| Compound | Space group | Case | Theory | Remark | Result |
|---|---|---|---|---|---|
| Hf$_{2}$S$_{2}$SeTe | Pm, #6 | neutral vacant tellurium site, periodic cell with 24 atoms | LDA | - | near-Fermi-level density of states (DOS, window half-width ≈ 0.4 eV) 0.365 states/eV per atom |
| PtSSe | P3m1, #156 | chlorine incorporated on the selenium sublattice (site 3 of 4), site fraction 1/12 | r²SCAN+rVV10 | doubtful: the average over energy may be far from the value at the Fermi level itself, and can even change the other way | near-Fermi-level density of states (DOS, window half-width ≈ 0.4 eV) 0.192 states/eV per atom |
| Ni | Fm-3m | Cu substituting for Ni, 1 in 27 | PBE | - | near-Fermi-level density of states (DOS, window half-width ≈ 0.4 eV) 1.520 states/eV per atom; spin polarization near E$_{F}$ -67.91 %; net magnetic moment of the simulation cell (spin only) 16.39 Bohr magnetons; maximum local spin moment 0.661 Bohr magnetons |
| WNb$_{2}$TaO$_{8}$ | Cmm2, #35 | antimony incorporated on the niobium sublattice (site 2 of 2), dopant: Sb, 12.5% | r2SCAN | - | near-Fermi-level density of states (DOS, window half-width ≈ 0.4 eV) 0.327 states/eV per atom |
| rock-salt ZrN | Fm-3m | Ti substituting for Zr, 1 in 16 | r2SCAN | - | near-Fermi-level density of states (DOS, window half-width ≈ 0.4 eV) 0.322 states/eV per atom |
| Fe$_{8}$NiCo$_{3}$ | Pm-3m, #221 | - | PBEsol | - | near-Fermi-level density of states (DOS, window half-width ≈ 0.4 eV) 0.903 states/eV per atom; spin polarization near E$_{F}$ -51.07 %; maximum local spin moment 2.674 Bohr magnetons |
| tantalum digermanide | P3$_{2}$12, #153 | neutral vacant germanium site, periodic cell with 27 atoms | r2SCAN | - | near-Fermi-level density of states (DOS, window half-width ≈ 0.4 eV) 0.304 states/eV per atom |
| Zr$_{3}$HfCN$_{3}$ | P3m1, #156 | - | PBEsol | - | near-Fermi-level density of states (DOS, window half-width ≈ 0.4 eV) 0.262 states/eV per atom |
| MoTi | Cmmm, #65 | - | r²SCAN+D3(BJ)-ATM | - | near-Fermi-level density of states (DOS, window half-width ≈ 0.4 eV) 1.092 states/eV per atom |
| TaNbS3Se | P3m1 | neutral C interstitial, 24-atom cell | rev-vdW-DF2 | doubtful | near-Fermi-level density of states (DOS, window half-width ≈ 0.4 eV) 0.544 states/eV per atom |
| MoNbN$_{2}$ | P-6m2, #187 | - | r²SCAN+rVV10 | - | near-Fermi-level density of states (DOS, window half-width ≈ 0.4 eV) 0.558 states/eV per atom |
| Mn$_{3}$SeTe$_{2}$ | P-3m1, #164 | - | LDA | - | near-Fermi-level density of states (DOS, window half-width ≈ 0.4 eV) 0.862 states/eV per atom; spin polarization near E$_{F}$ -44.43 %; maximum local spin moment 3.775 Bohr magnetons |
| Sn$_{2}$Si$_{3}$CGe$_{4}$ | Imm2, #44 | bismuth incorporated on the germanium sublattice (site 1 of 4), dopant: Bi, 25% | PBE | - | near-Fermi-level density of states (DOS, window half-width ≈ 0.4 eV) 0.193 states/eV per atom |
| trigonal barium disilicide | P-3m1, #164 | lanthanum incorporated on the barium sublattice, site fraction 1/9 | r2SCAN | - | near-Fermi-level density of states (DOS, window half-width ≈ 0.4 eV) 0.317 states/eV per atom |
| Pd$_{4}$GeSi$_{3}$ | Pm, #6 | - | r2SCAN | doubtful: the average over energy may be far from the value at the Fermi level itself, and can even change the other way | near-Fermi-level density of states (DOS, window half-width ≈ 0.4 eV) 0.260 states/eV per atom |
| KSb2 | Fd-3m | neutral O interstitial, 24-atom cell | PBEsol | doubtful: the k-mesh, or the interpolation on it, may be too coarse | near-Fermi-level density of states (DOS, window half-width ≈ 0.4 eV) 0.283 states/eV per atom |
| ZnCoO$_{2}$ | P-4m2, #115 | neutral native oxygen interstitial, periodic cell with 32 atoms | r2SCAN | - | near-Fermi-level density of states (DOS, window half-width ≈ 0.4 eV) 0.209 states/eV per atom; net magnetic moment of the simulation cell (spin only) 0.000 Bohr magnetons; maximum local spin moment 2.313 Bohr magnetons |
| BaPt5 | P6/mmm | - | PBE | - | near-Fermi-level density of states (DOS, window half-width ≈ 0.4 eV) 0.753 states/eV per atom |
| Pt3CoSi4 | P21/m | - | r2SCAN | - | near-Fermi-level density of states (DOS, window half-width ≈ 0.4 eV) 0.238 states/eV per atom |
| MoTaS$_{4}$ | P-6m2, #187 | nitrogen incorporated on the sulfur sublattice (next to 3 Ta), site fraction 1/16 | PBE+D3(BJ) | - | near-Fermi-level density of states (DOS, window half-width ≈ 0.4 eV) 0.326 states/eV per atom |
| WTaS$_{4}$ | P-6m2, #187 | +1% biaxial strain in the (0001) plane | PBE | doubtful: the average over energy may be far from the value at the Fermi level itself, and can even change the other way | near-Fermi-level density of states (DOS, window half-width ≈ 0.4 eV) 0.330 states/eV per atom |
| SnMo$_{2}$TaS$_{8}$ | P-6m2, #187 | - | PBE | - | near-Fermi-level density of states (DOS, window half-width ≈ 0.4 eV) 0.226 states/eV per atom |
| TiMoSe$_{2}$Te$_{2}$ | P3m1, #156 | neutral tellurium-on-titanium antisite, periodic cell with 24 atoms | optB88-vdW | - | near-Fermi-level density of states (DOS, window half-width ≈ 0.4 eV) 0.323 states/eV per atom |
| Bi$_{2}$ZnAlCu$_{12}$ | P-6m2, #187 | - | PBEsol | - | near-Fermi-level density of states (DOS, window half-width ≈ 0.4 eV) 0.316 states/eV per atom; energy of mixing ΔE$_{mix}$ (reference states: Cu$_{6}$AlBi and Cu$_{6}$ZnBi, both in space group P-6m2) -0.281 meV atom⁻¹ |